Na2CeAcSe4 (P2/m)
functional: r²SCAN+rVV10
average volume of sodium atoms by Bader partitioning: 10.0 Å3
average volume of cerium atoms by Bader partitioning: 21.5 Å3
average volume of actinium atoms by Bader partitioning: 25.3 Å3
average volume of selenium atoms by Bader partitioning: 40.7 Å3

thallium vanadium sulfide (No. 217)
functional: r²SCAN+rVV10
average volume of thallium atoms by Bader partitioning: 28.3 Å3
average volume of vanadium atoms by Bader partitioning: 9.8 Å3
average volume of sulfur atoms by Bader partitioning: 29.1 Å3

Y3PdCu2 (Cmmm)
functional: DFT (r2SCAN)
average volume of yttrium atoms by Bader partitioning: 16.3 Å3
average volume of palladium atoms by Bader partitioning: 28.1 Å3
average volume of copper atoms by Bader partitioning: 24.5 Å3

C5H3CuIN3S (No. 14)
functional: r²SCAN+rVV10
average volume of copper atoms by Bader partitioning: 13.6 Å3
average volume of carbon atoms by Bader partitioning: 9.9 Å3
average volume of nitrogen atoms by Bader partitioning: 16.3 Å3
average volume of hydrogen atoms by Bader partitioning: 7.1 Å3
average volume of sulfur atoms by Bader partitioning: 25.5 Å3
average volume of iodine atoms by Bader partitioning: 45.6 Å3

K3NpO4(O2) (No. 14)
functional: DFT (r2SCAN)
average volume of potassium atoms by Bader partitioning: 19.7 Å3
average volume of neptunium atoms by Bader partitioning: 13.8 Å3
average volume of oxygen atoms by Bader partitioning: 16.2 Å3

PdAuBi4 (P21/c)
functional: r²SCAN+rVV10
average volume of palladium atoms by Bader partitioning: 21.1 Å3
average volume of gold atoms by Bader partitioning: 25.2 Å3
average volume of bismuth atoms by Bader partitioning: 28.3 Å3

Sr3Zn3Ge2 (No. 63)
functional: DFT (r2SCAN)
average volume of strontium atoms by Bader partitioning: 21.2 Å3
average volume of zinc atoms by Bader partitioning: 26.8 Å3
average volume of germanium atoms by Bader partitioning: 33.0 Å3

K2Zn(SO4)2 (No. 14)
functional: DFT (r2SCAN)
average volume of potassium atoms by Bader partitioning: 19.9 Å3
average volume of zinc atoms by Bader partitioning: 9.7 Å3
average volume of sulfur atoms by Bader partitioning: 3.5 Å3
average volume of oxygen atoms by Bader partitioning: 16.3 Å3

SrC8 (No. 191)
functional: DFT (r2SCAN)
average volume of strontium atoms by Bader partitioning: 23.9 Å3
average volume of carbon atoms by Bader partitioning: 10.0 Å3

La2Ni4ZnP3 (No. 115)
functional: DFT (r2SCAN)
average volume of lanthanum atoms by Bader partitioning: 19.4 Å3
average volume of nickel atoms by Bader partitioning: 12.7 Å3
average volume of zinc atoms by Bader partitioning: 13.1 Å3
average volume of phosphorus atoms by Bader partitioning: 17.7 Å3

Ba2Zn4Ga3Ge (No. 115)
functional: DFT (r2SCAN)
average volume of barium atoms by Bader partitioning: 26.0 Å3
average volume of zinc atoms by Bader partitioning: 19.0 Å3
average volume of gallium atoms by Bader partitioning: 22.3 Å3
average volume of germanium atoms by Bader partitioning: 24.2 Å3

MgZn2Cr3O8 (No. 166)
functional: r²SCAN+U
average volume of magnesium atoms by Bader partitioning: 4.4 Å3
average volume of zinc atoms by Bader partitioning: 10.6 Å3
average volume of chromium atoms by Bader partitioning: 7.3 Å3
average volume of oxygen atoms by Bader partitioning: 12.0 Å3

MgAl5 (No. 38)
functional: DFT (r2SCAN)
average volume of magnesium atoms by Bader partitioning: 6.1 Å3
average volume of aluminum atoms by Bader partitioning: 19.0 Å3

La6MgSn2S14 (P3)
functional: DFT (r2SCAN)
average volume of lanthanum atoms by Bader partitioning: 20.9 Å3
average volume of magnesium atoms by Bader partitioning: 5.7 Å3
average volume of tin atoms by Bader partitioning: 16.7 Å3
average volume of sulfur atoms by Bader partitioning: 28.5 Å3

SrMnI4 (No. 12)
functional: r²SCAN+U+rVV10
average volume of strontium atoms by Bader partitioning: 20.0 Å3
average volume of manganese atoms by Bader partitioning: 14.3 Å3
average volume of iodine atoms by Bader partitioning: 50.4 Å3

Mg5Zn (No. 123)
functional: DFT (r2SCAN)
average volume of magnesium atoms by Bader partitioning: 18.5 Å3
average volume of zinc atoms by Bader partitioning: 32.8 Å3